Calculated properties

Within DFT-r2SCAN, monoclinic Ca2Fe2Si2C (C2/m, No. 12) is found to have a volume scaling exponent of the magnetic moment of 6.40 and a bulk modulus of 73.2 GPa.
Within HSE06 with spin–orbit coupling, the interface of Al0.25Ga0.75As0.375Sb0.625 with InGaAs (37.5% In) (substrate: InP(001)) is found to have a conduction band step from Al0.25Ga0.75As0.375Sb0.625 to In0.375Ga0.625As of -0.778 eV and a calculated Eg(Al0.25Ga0.75As0.375Sb0.625) of 1.030 eV.
Within r2SCAN with HSE06 band edges, a W-for-Ta substitution in tetragonal KNaSmTaO5 (P4/nmm, No. 129) (under the most favorable growth conditions for the defect) is found to have a defect formation energy of the +1 charge state for EF at the valence band edge of -3.15 eV, a defect formation energy of the 0 charge state for EF at the valence band edge of 0.79 eV, a defect formation energy of the -1 charge state for EF at the valence band edge of 5.75 eV and a defect formation energy of the -2 charge state for EF at the valence band edge of 10.96 eV.
Bi6Cr2O15 (Ccc2) was studied in DFT-r2SCAN, where its Fröhlich coupling constant α for holes equals 8.81.
orthorhombic ZrFeAs (Pnma, No. 62) was studied in r2SCAN with spin–orbit coupling, where its Zr orbital magnetic moment (spin quantization axis along b) equals -0.006 μB, its local orbital moment on Zr for spin quantisation along the a axis equals -0.008 μB and its local orbital moment on Fe for spin quantisation along the a axis equals 0.075 μB.
Within DFT-r2SCAN, the 193Ir Mössbauer spectrum of ZrNiIrZn (I-4m2) is found to have a ΔEQ(Ir) of 0.36 mm/s, an iridium electric field gradient (Vzz) of 2.33 ×10²¹ V/m² and an Ir quadrupolar asymmetry parameter ηQ of 0.00.
Recoil-free γ-ray resonance absorption by gold-197 in monoclinic Mg4Ag5Au (C2/m, No. 12) was studied in DFT-r2SCAN, where its ΔEQ(Au) equals -1.01 mm/s, its gold electric field gradient (Vzz) equals -9.48 ×10²¹ V/m² and its Au quadrupolar asymmetry parameter ηQ equals 0.19.
tetragonal Sr4Ag (I4/m, No. 87) was studied in DFT-r2SCAN, where its spin polarization of the current equals -4 %.
hexagonal Y6MnAl2 (P-62m, No. 189) was studied in r2SCAN with spin–orbit coupling, where its manganese orbital moment m_orb for S ∥ c equals 0.002 μB and its local orbital moment on Mn for spin quantisation along the a axis equals 0.004 μB.
GeBi2Te4 on BiTeI was studied in r2SCAN+rVV10 with HSE06 band edges (remark: unreliable, as it has next to no gap), where its conduction band step from BiTeI to GeBi2Te4 equals 0.529 eV.
A dilute F solute on P's site in ErP (Fm-3m) was studied in DFT-r2SCAN, where its dissolution enthalpy under solute-saturated conditions equals 0.04 eV.
orthorhombic CaNi5P2 (Immm, No. 71) was studied in DFT-r2SCAN, where its chroma (C*ab) equals 4.